compound, symmetry, case, theory, result, observed
Mn2Co3RuSn2, No. 69, -, DFT-r2SCAN, mean density of states in a window of roughly ±0.4 eV centred on EF 0.737 states/eV per atom; spin polarization ratio near the Fermi energy 0.88 %; frequency of the highest optical mode at Γ in the computed cell 292.6 cm⁻¹; largest atomic spin magnetic moment 3.655 Bohr magnetons; excess enthalpy over a mechanical mixture of P4/mmm MnCo2Sn and P4/mmm MnRu2Sn 35.67 meV per atom, -
W2Re2TeSSe6, No. 6, -, DFT-HSE06, mean density of states in a window of roughly ±0.4 eV centred on EF 0.304 states/eV per atom, -
Hg4O2TeS, No. 8, -, DFT-r2SCAN, mean density of states in a window of roughly ±0.4 eV centred on EF 0.144 states/eV per atom; frequency of the highest optical mode at Γ in the computed cell 472.4 cm⁻¹, -
LaPd5Sn2, No. 139, -, DFT (LDA), mean density of states in a window of roughly ±0.4 eV centred on EF 0.346 states/eV per atom, -
RuIr3O8, R-3, -, DFT-HSE06, mean density of states in a window of roughly ±0.4 eV centred on EF 0.491 states/eV per atom, -
Ir3Ge, No. 140, -, DFT (LDA), mean density of states in a window of roughly ±0.4 eV centred on EF 0.659 states/eV per atom, -
SnWPt2S4Se4, C2/m, -, vdW-DF-cx, mean density of states in a window of roughly ±0.4 eV centred on EF 0.297 states/eV per atom, -
CrRh4CuGa2, No. 123, under 2.5 GPa, DFT-PBEsol, mean density of states in a window of roughly ±0.4 eV centred on EF 0.658 states/eV per atom; frequency of the highest optical mode at Γ in the computed cell 277.3 cm⁻¹; largest atomic spin magnetic moment 2.313 Bohr magnetons, -
Cu4AlGaS6, No. 8, "biaxial ε∥ = -1.2%, (001) plane", DFT (LDA), mean density of states in a window of roughly ±0.4 eV centred on EF 0.500 states/eV per atom, -
tellurium, No. 69, -, vdW-DF, mean density of states in a window of roughly ±0.4 eV centred on EF 0.787 states/eV per atom, -
W2Nb4C5Si, No. 156, -, AM05, mean density of states in a window of roughly ±0.4 eV centred on EF 0.547 states/eV per atom, -
HfZr5Ga3N3, Cm, -, DFT-PBEsol, mean density of states in a window of roughly ±0.4 eV centred on EF 0.376 states/eV per atom; isotropic shear modulus μ (Hill approximation) 99.66 GPa; VRH Young's modulus 246.5 GPa; frequency of the highest optical mode at Γ in the computed cell 543.7 cm⁻¹; excess enthalpy over a mechanical mixture of R3m Hf2GaN and R3m Zr2GaN 0.429 meV per atom; ν (Hill average) 0.237, -
Pt3ZrS5Te3, No. 156, -, r²SCAN+D3(BJ), mean density of states in a window of roughly ±0.4 eV centred on EF 0.244 states/eV per atom, -
LaScMo10, I4/mmm, -, DFT (LDA), mean density of states in a window of roughly ±0.4 eV centred on EF 0.759 states/eV per atom, -
In3AsSeS, No. 5, -, DFT (LDA), mean density of states in a window of roughly ±0.4 eV centred on EF 0.275 states/eV per atom, -
CuBSe2, No. 12, -, r²SCAN+SOC, mean density of states in a window of roughly ±0.4 eV centred on EF 0.215 states/eV per atom, -
AuNa2Ag, I-4m2, -, DFT-HSE06, mean density of states in a window of roughly ±0.4 eV centred on EF 0.250 states/eV per atom; frequency of the highest optical mode at Γ in the computed cell 201.9 cm⁻¹, -
HfRu2In, No. 71, -, BEEF-vdW, mean density of states in a window of roughly ±0.4 eV centred on EF 0.975 states/eV per atom, -
Sr2Sc2InGa, No. 74, -, DFT (LDA), mean density of states in a window of roughly ±0.4 eV centred on EF 0.730 states/eV per atom, -
MgMnPt2, Cmmm, -, OFR2, mean density of states in a window of roughly ±0.4 eV centred on EF 0.322 states/eV per atom; spin polarization ratio near the Fermi energy -8.14 %; largest atomic spin magnetic moment 3.941 Bohr magnetons, -
Zr2Zn, C2/m, on the lattice of Zr2Au, MS-PBEl, mean density of states in a window of roughly ±0.4 eV centred on EF 0.884 states/eV per atom, -
SnSO, No. 18, fixed PbSO cell, optB86b-vdW, mean density of states in a window of roughly ±0.4 eV centred on EF 0.084 states/eV per atom, -
CSi11, P-4m2, -, DFT-PBEsol, mean density of states in a window of roughly ±0.4 eV centred on EF 0.071 states/eV per atom, -
TaNbPt2Pd8, No. 12, +4.5% uniaxial strain parallel to [100], mBEEF, mean density of states in a window of roughly ±0.4 eV centred on EF 0.617 states/eV per atom, -
Ti6Nb3NiPd2, No. 65, shear strain of +3.38% between the [100] and [001] directions, r²SCAN+rVV10, mean density of states in a window of roughly ±0.4 eV centred on EF 0.980 states/eV per atom; total energy per atom referenced to zero strain 3.650 meV per atom; τ 2.172 GPa, -
ordered NbS0.75Se1.25, No. 156, +2.4% uniaxial strain parallel to [1-100], r²SCAN+rVV10, mean density of states in a window of roughly ±0.4 eV centred on EF 0.706 states/eV per atom, -
Sr2PdPtP2, No. 7, -, rev-vdW-DF2, mean density of states in a window of roughly ±0.4 eV centred on EF 0.432 states/eV per atom, -
BaO4, No. 15, -, DFT-r2SCAN, mean density of states in a window of roughly ±0.4 eV centred on EF 1.046 states/eV per atom, -
TiGaSb, No. 129, -, DFT (LDA), mean density of states in a window of roughly ±0.4 eV centred on EF 0.795 states/eV per atom, -
iron telluride, No. 194, -, rev-vdW-DF2, mean density of states in a window of roughly ±0.4 eV centred on EF 1.105 states/eV per atom; spin polarization ratio near the Fermi energy -42.04 %; largest atomic spin magnetic moment 2.262 Bohr magnetons, "FeTe (P4/nmm): ordered moment 2.3 μB (for Fe, approximate)"
PtSSe, No. 10, -, DFT (LDA), mean density of states in a window of roughly ±0.4 eV centred on EF 0.161 states/eV per atom, -
Zr3Hf2NbN6, No. 156, -, DFT-r2SCAN, mean density of states in a window of roughly ±0.4 eV centred on EF 0.331 states/eV per atom, -